DFT results

[PBEsol on HSE06 geometries] amorphous Al₂O₃ film on amorphous InGaZnO₄, interstitial O (charge -2; 1.8 Å into the amorphous Al2O3 from the interface; nearest its centre are O at 0.0 Å, Al at 1.8 Å and Al at 1.9 Å) in a stack (remark: atoms' shifts narrowly missed their lab check; one small model of the interface; includes a wider rearrangement of the stack; atoms move off their sites): defect-induced O 1s BE shift in the initial-state approximation (one atom, 3.2 Å from the defect center) = -0.44 eV, defect-induced Al 2p BE shift in the initial-state approximation (one atom, 3.3 Å from the defect center) = -0.50 eV, defect-induced Ga 2p BE shift in the initial-state approximation (one atom, 3.3 Å from the defect center) = -0.29 eV, defect-induced O 1s BE shift in the initial-state approximation (one atom, 3.3 Å from the defect center) = 0.09 eV
[PBEsol on HSE06 geometries] SiO2 on GaN(1-100), N vacancy with added 2 H (charge +1; 0.3 Å into the amorphous SiO2 from the interface; nearest its centre are H at 1.5 Å, O at 1.5 Å and H at 2.1 Å) in a stack (remark: atoms' shifts narrowly missed their lab check; one small model of the interface; atoms move off their sites; a lower structure may be missing): defect-induced O 1s BE shift in the initial-state approximation (one atom, 3.6 Å from the defect center) = 0.48 eV, defect-induced O 1s BE shift in the initial-state approximation (one atom, 3.8 Å from the defect center) = 1.36 eV, defect-induced N 1s BE shift in the initial-state approximation (one atom, 3.9 Å from the defect center) = 0.76 eV, defect-induced Ga 2p BE shift in the initial-state approximation (one atom, 3.9 Å from the defect center) = 1.55 eV, defect-induced O 1s BE shift in the initial-state approximation (one atom, 4.7 Å from the defect center) = 0.53 eV, defect-induced N 1s BE shift in the initial-state approximation (one atom, 4.7 Å from the defect center) = 0.19 eV
[PBEsol on HSE06 geometries] monoclinic HfO2(001) on amorphous SiO2, interstitial H (charge -1; 4.7 Å into the amorphous SiO2 from the interface; nearest its centre are H at 0.0 Å, Si at 1.5 Å and O at 2.2 Å) in a stack (remark: atoms' shifts narrowly missed their lab check; one small model of the interface): defect-induced initial-state O 1s binding-energy shift for one atom 2.8 Å from the defect center (higher-valued of 2 site types at that distance) = -1.42 eV, defect-induced Si 2p BE shift in the initial-state approximation (one atom, 2.8 Å from the defect center) = -0.41 eV, defect-induced O 1s BE shift in the initial-state approximation (one atom, 2.9 Å from the defect center) = -0.72 eV, defect-induced Si 2p BE shift in the initial-state approximation (one atom, 2.9 Å from the defect center) = -1.38 eV, defect-induced O 1s BE shift in the initial-state approximation (one atom, 3.1 Å from the defect center) = -0.35 eV, defect-induced O 1s BE shift in the initial-state approximation (one atom, 3.3 Å from the defect center) = -0.36 eV
[PBEsol on HSE06 geometries] Si₄O₅N₂-covered Si(001), N vacancy (charge +1; 1.6 Å into the amorphous Si4O5N2 from the interface; nearest its centre are Si at 1.5 Å, Si at 1.6 Å and N at 2.5 Å) in a stack (remark: atoms' shifts narrowly missed their lab check; one small model of the interface): defect-induced initial-state O 1s binding-energy shift for one atom 3.1 Å from the defect center (lower-valued of 2 site types at that distance) = 0.64 eV, defect-induced initial-state O 1s binding-energy shift for one atom 3.1 Å from the defect center (higher-valued of 2 site types at that distance) = 0.78 eV, defect-induced Si 2p BE shift in the initial-state approximation (one atom, 3.5 Å from the defect center) = 0.51 eV, defect-induced Si 2p BE shift in the initial-state approximation (one atom, 3.6 Å from the defect center) = 0.14 eV
[PBEsol on HSE06 geometries] HfO₂/SiO₂ dielectric stack on the (001) surface of Si₀.₇₅Ge₀.₂₅ constrained in plane to the Si lattice constant, O vacancy with added H and OH (charge 0; 0.2 Å into the amorphous SiO2 from the Si0.75Ge0.25/SiO2 interface at the channel's upper face; nearest its centre are O at 1.0 Å, H at 1.2 Å and Si at 1.5 Å) in a stack (remark: atoms' shifts narrowly missed their lab check; one small model of the interface; the alloy is an ordered stand-in): defect-induced O 1s BE shift in the initial-state approximation (one atom, 3.5 Å from the defect center) = 0.16 eV, defect-induced O 1s BE shift in the initial-state approximation (one atom, 3.6 Å from the defect center) = 0.02 eV, defect-induced Si 2p BE shift in the initial-state approximation (one atom, 3.9 Å from the defect center) = 0.04 eV, defect-induced Si 2p BE shift in the initial-state approximation (one atom, 4.0 Å from the defect center) = 0.03 eV, defect-induced initial-state O 1s binding-energy shift for one atom 4.3 Å from the defect center (lower-valued of 2 site types at that distance) = 0.04 eV, defect-induced initial-state O 1s binding-energy shift for one atom 4.3 Å from the defect center (higher-valued of 2 site types at that distance) = 0.13 eV
[PBEsol on HSE06 geometries] HfO₂-on-SiO₂ dielectric stack on the (001) surface of silicon, O vacancy (charge 0; 0.1 Å into the amorphous HfO2 from the SiO2/HfO2 interface nearest the channel's upper face; nearest its centre are Si at 1.3 Å, O at 1.7 Å and Hf at 2.1 Å) in a stack (remark: atoms' shifts narrowly missed their lab check; one small model of the interface; includes a wider rearrangement of the stack; atoms move off their sites): defect-induced O 1s BE shift in the initial-state approximation (one atom, 3.1 Å from the defect center) = -0.19 eV, defect-induced Si 2p BE shift in the initial-state approximation (one atom, 3.3 Å from the defect center) = 0.34 eV, defect-induced O 1s BE shift in the initial-state approximation (one atom, 3.3 Å from the defect center) = -0.43 eV, defect-induced O 1s BE shift in the initial-state approximation (one atom, 3.5 Å from the defect center) = 0.01 eV, defect-induced Hf 4f BE shift in the initial-state approximation (one atom, 3.5 Å from the defect center) = 0.47 eV
[PBEsol on HSE06 geometries] amorphous HfO2 on amorphous InGaZn4O7, O vacancy (charge 0; 5.5 Å into the amorphous InGaZn4O7 from the interface; nearest its centre are Zn at 1.8 Å, Zn at 1.8 Å and In at 1.9 Å) in a stack (remark: atoms' shifts narrowly missed their lab check; one small model of the interface): defect-induced ΔEB(O 1s) (initial state, averaged over 2 atoms 3.3 Å from the defect center, lower of 2 distinct values there) = 0.06 eV, defect-induced initial-state O 1s binding-energy shift for one atom 3.3 Å from the defect center (higher-valued of 2 site types at that distance) = 0.13 eV, defect-induced ΔEB(O 1s) (initial state, averaged over 2 atoms 3.4 Å from the defect center, lower of 2 distinct values there) = -0.07 eV, defect-induced initial-state O 1s binding-energy shift for one atom 3.4 Å from the defect center (higher-valued of 2 site types at that distance) = 0.09 eV, defect-induced Zn 2p BE shift in the initial-state approximation (one atom, 3.4 Å from the defect center) = 0.03 eV, defect-induced initial-state O 1s binding-energy shift averaged over 2 atoms 3.5 Å from the defect center = -0.01 eV
[PBEsol on HSE06 geometries] 4H-SiC with SiO₂ films on its polar faces (model 4), regular C-C bond with added 2 H (charge 0; 0.6 Å into the 4H-SiC from the interface at the Si face (0001) of 4H-SiC; nearest its centre are C at 0.4 Å, H at 1.1 Å and C at 1.3 Å) in a stack (remark: atoms' shifts narrowly missed their lab check; one small model of the interface; the named bond stays whole, and another breaks): defect-induced O 1s BE shift in the initial-state approximation (one atom, 3.5 Å from the defect center) = 0.00 eV, defect-induced Si 2p BE shift in the initial-state approximation (one atom, 3.5 Å from the defect center) = -0.27 eV, defect-induced Si 2p BE shift in the initial-state approximation (one atom, 3.6 Å from the defect center) = -0.11 eV, defect-induced initial-state O 1s binding-energy shift averaged over 2 atoms 3.7 Å from the defect center = 0.01 eV, defect-induced Si 2p BE shift in the initial-state approximation (one atom, 3.8 Å from the defect center) = -0.26 eV, defect-induced O 1s BE shift in the initial-state approximation (one atom, 4.0 Å from the defect center) = 0.03 eV